According to r2SCAN shifted to the HSE06 gap, Al<sub>3</sub>BN<sub>4</sub> (Cm, monoclinic) has a n(589 nm) at 28° from c of 2.07, a n (E ∥ b, λ = 589 nm) of 2.09 and an index of refraction at 56° to the a-axis for a wavelength of 589 nm of 2.10.